r2SCAN gives tungsten substituted for aluminum at the (101)[010] symmetrical tilt grain boundary in theta-CuAl2 (substituting for Al 3.5 Å from the boundary plane, one solute atom per 0.92 nm²) (remark: not checked against measurements; a lower structure of the clean boundary exists) an energy change on moving the solute from a substitutional site in bulk CuAl2 to the segregation site of 0.11 eV.